We ran DFT-r2SCAN on Ag₃Zn₄Ga (P4/mmm) and found that its bare plasma frequency ω_pl is 8.49 eV, its v_F,rms is 12.0 ×10⁵ m/s, its ρλ is 9.02 ×10⁻¹⁶ Ω m², its lowest Drude plasma frequency is 8.25 eV, its largest principal plasma frequency is 8.61 eV and its ρλ product along the best axis is 8.62 ×10⁻¹⁶ Ω m².
When Sr₈ZnSn₂ (C2/m) is calculated with DFT-r2SCAN, the bare plasma frequency ω_pl is 1.42 eV, the v_F,rms is 2.91 ×10⁵ m/s, the ρλ is 79.3 ×10⁻¹⁶ Ω m², the lowest Drude plasma frequency is 0.95 eV, the largest principal plasma frequency is 1.64 eV and the ρλ product along the best axis is 57.0 ×10⁻¹⁶ Ω m².
When TiNb5C5 (C2/m) is calculated with DFT-r2SCAN, the bare plasma frequency ω_pl is 3.57 eV, the v_F,rms is 4.21 ×10⁵ m/s, the ρλ is 17.6 ×10⁻¹⁶ Ω m², the lowest Drude plasma frequency is 3.06 eV, the largest principal plasma frequency is 3.91 eV and the ρλ product along the best axis is 15.2 ×10⁻¹⁶ Ω m².
When BaCo₂AsP (I4mm) is calculated with DFT-r2SCAN, the bare plasma frequency ω_pl is 3.99 eV, the v_F,rms is 4.82 ×10⁵ m/s, the ρλ is 15.7 ×10⁻¹⁶ Ω m², the lowest Drude plasma frequency is 2.39 eV, the largest principal plasma frequency is 4.59 eV and the ρλ product along the best axis is 11.9 ×10⁻¹⁶ Ω m².
When Ba₃BiSb₂O₉ (P-3m1) is calculated with DFT-r2SCAN, the bare plasma frequency ω_pl is 2.10 eV, the v_F,rms is 3.51 ×10⁵ m/s, the ρλ is 44.6 ×10⁻¹⁶ Ω m², the lowest Drude plasma frequency is 1.44 eV, the largest principal plasma frequency is 2.37 eV and the ρλ product along the best axis is 37.5 ×10⁻¹⁶ Ω m².
We ran DFT-r2SCAN on Zr₁₂CuAl₃ (P4/mmm) and found that its bare plasma frequency ω_pl is 2.98 eV, its v_F,rms is 2.69 ×10⁵ m/s, its ρλ is 16.5 ×10⁻¹⁶ Ω m², its lowest Drude plasma frequency is 2.95 eV, its largest principal plasma frequency is 3.02 eV and its ρλ product along the best axis is 16.4 ×10⁻¹⁶ Ω m².
We ran DFT-r2SCAN on SrLaPt₂ (Amm2) and found that its bare plasma frequency ω_pl is 4.13 eV, its v_F,rms is 5.58 ×10⁵ m/s, its ρλ is 16.8 ×10⁻¹⁶ Ω m², its lowest Drude plasma frequency is 3.64 eV, its largest principal plasma frequency is 4.46 eV and its ρλ product along the best axis is 15.2 ×10⁻¹⁶ Ω m².
We ran DFT-r2SCAN on Nb₂FeGe₂ (C2/m) and found that its bare plasma frequency ω_pl is 1.56 eV, its v_F,rms is 1.95 ×10⁵ m/s, its ρλ is 43.4 ×10⁻¹⁶ Ω m², its lowest Drude plasma frequency is 1.36 eV, its largest principal plasma frequency is 1.68 eV and its ρλ product along the best axis is 38.8 ×10⁻¹⁶ Ω m².
We ran DFT-r2SCAN on La5Ni2Ga3 (Cmcm) and found that its bare plasma frequency ω_pl is 1.96 eV, its v_F,rms is 2.00 ×10⁵ m/s, its ρλ is 27.8 ×10⁻¹⁶ Ω m², its lowest Drude plasma frequency is 1.72 eV, its largest principal plasma frequency is 2.24 eV and its ρλ product along the best axis is 22.3 ×10⁻¹⁶ Ω m².
We ran DFT-r2SCAN on ThCo₂Si₂ (I4/mmm) and found that its bare plasma frequency ω_pl is 4.28 eV, its v_F,rms is 4.55 ×10⁵ m/s, its ρλ is 13.1 ×10⁻¹⁶ Ω m², its lowest Drude plasma frequency is 3.78 eV, its largest principal plasma frequency is 5.13 eV and its ρλ product along the best axis is 9.78 ×10⁻¹⁶ Ω m².
When Hf₃ZrCo (Cmmm) is calculated with DFT-r2SCAN, the bare plasma frequency ω_pl is 3.34 eV, the v_F,rms is 2.91 ×10⁵ m/s, the ρλ is 13.8 ×10⁻¹⁶ Ω m², the lowest Drude plasma frequency is 2.22 eV, the largest principal plasma frequency is 4.54 eV and the ρλ product along the best axis is 7.88 ×10⁻¹⁶ Ω m².
When C14 TaCo₂ (P6₃/mmc) is calculated with DFT-r2SCAN, the bare plasma frequency ω_pl is 2.67 eV, the v_F,rms is 1.83 ×10⁵ m/s, the ρλ is 14.0 ×10⁻¹⁶ Ω m², the lowest Drude plasma frequency is 2.63 eV, the largest principal plasma frequency is 2.70 eV and the ρλ product along the best axis is 13.8 ×10⁻¹⁶ Ω m².
We ran DFT-r2SCAN on NiPaU₂S₅ (Cmc2₁) and found that its bare plasma frequency ω_pl is 0.99 eV, its v_F,rms is 1.71 ×10⁵ m/s, its ρλ is 110 ×10⁻¹⁶ Ω m², its lowest Drude plasma frequency is 0.43 eV, its largest principal plasma frequency is 1.30 eV and its ρλ product along the best axis is 63.9 ×10⁻¹⁶ Ω m².
We ran DFT-r2SCAN on Zr₂Ni₂Pd (P4/mbm) and found that its bare plasma frequency ω_pl is 3.56 eV, its v_F,rms is 3.50 ×10⁵ m/s, its ρλ is 14.7 ×10⁻¹⁶ Ω m², its lowest Drude plasma frequency is 3.04 eV, its largest principal plasma frequency is 4.42 eV and its ρλ product along the best axis is 9.96 ×10⁻¹⁶ Ω m².
We ran DFT-r2SCAN on Fr₂MgZn₃F₁₂ (R-3m) and found that its bare plasma frequency ω_pl is 1.25 eV, its v_F,rms is 1.82 ×10⁵ m/s, its ρλ is 61.9 ×10⁻¹⁶ Ω m², its lowest Drude plasma frequency is 0.81 eV, its largest principal plasma frequency is 1.42 eV and its ρλ product along the best axis is 49.5 ×10⁻¹⁶ Ω m².
We ran DFT-r2SCAN on Sc₇PS₅ (Cmcm) and found that its bare plasma frequency ω_pl is 2.27 eV, its v_F,rms is 2.77 ×10⁵ m/s, its ρλ is 28.2 ×10⁻¹⁶ Ω m², its lowest Drude plasma frequency is 1.90 eV, its largest principal plasma frequency is 2.43 eV and its ρλ product along the best axis is 24.9 ×10⁻¹⁶ Ω m².
When Y4Rh2IrCu (P4/mmm) is calculated with DFT-r2SCAN, the bare plasma frequency ω_pl is 4.70 eV, the v_F,rms is 5.88 ×10⁵ m/s, the ρλ is 14.2 ×10⁻¹⁶ Ω m², the lowest Drude plasma frequency is 3.91 eV, the largest principal plasma frequency is 5.05 eV and the ρλ product along the best axis is 12.6 ×10⁻¹⁶ Ω m².
When Ni2Zn (C2/m) is calculated with DFT-r2SCAN, the bare plasma frequency ω_pl is 4.82 eV, the v_F,rms is 4.19 ×10⁵ m/s, the ρλ is 10.9 ×10⁻¹⁶ Ω m², the lowest Drude plasma frequency is 4.31 eV, the largest principal plasma frequency is 5.33 eV and the ρλ product along the best axis is 10.3 ×10⁻¹⁶ Ω m².
We ran DFT-r2SCAN on ThIn (Pbcm) and found that its bare plasma frequency ω_pl is 1.82 eV, its v_F,rms is 2.15 ×10⁵ m/s, its ρλ is 34.7 ×10⁻¹⁶ Ω m², its lowest Drude plasma frequency is 1.20 eV, its largest principal plasma frequency is 2.36 eV and its ρλ product along the best axis is 21.9 ×10⁻¹⁶ Ω m².
We ran DFT-r2SCAN on PrScSi (I4/mmm) and found that its bare plasma frequency ω_pl is 2.24 eV, its v_F,rms is 3.03 ×10⁵ m/s, its ρλ is 32.3 ×10⁻¹⁶ Ω m², its lowest Drude plasma frequency is 1.60 eV, its largest principal plasma frequency is 2.49 eV and its ρλ product along the best axis is 25.7 ×10⁻¹⁶ Ω m².
We ran DFT-r2SCAN on MoNiPt (Imm2) and found that its bare plasma frequency ω_pl is 5.30 eV, its v_F,rms is 4.76 ×10⁵ m/s, its ρλ is 9.04 ×10⁻¹⁶ Ω m², its lowest Drude plasma frequency is 3.82 eV, its largest principal plasma frequency is 6.82 eV and its ρλ product along the best axis is 5.82 ×10⁻¹⁶ Ω m².
When Pd₄CuAl₅ (P4/mmm) is calculated with DFT-r2SCAN, the bare plasma frequency ω_pl is 6.78 eV, the v_F,rms is 9.82 ×10⁵ m/s, the ρλ is 10.7 ×10⁻¹⁶ Ω m², the lowest Drude plasma frequency is 5.63 eV, the largest principal plasma frequency is 7.28 eV and the ρλ product along the best axis is 9.38 ×10⁻¹⁶ Ω m².
When Cu₃Au₅ (P4/mmm) is calculated with DFT-r2SCAN, the bare plasma frequency ω_pl is 8.01 eV, the v_F,rms is 11.6 ×10⁵ m/s, the ρλ is 9.23 ×10⁻¹⁶ Ω m², the lowest Drude plasma frequency is 7.79 eV, the largest principal plasma frequency is 8.12 eV and the ρλ product along the best axis is 8.78 ×10⁻¹⁶ Ω m².
We ran DFT-r2SCAN on Mg₆IrIn₂ (Immm) and found that its bare plasma frequency ω_pl is 4.90 eV, its v_F,rms is 7.29 ×10⁵ m/s, its ρλ is 15.4 ×10⁻¹⁶ Ω m², its lowest Drude plasma frequency is 4.40 eV, its largest principal plasma frequency is 5.14 eV and its ρλ product along the best axis is 13.7 ×10⁻¹⁶ Ω m².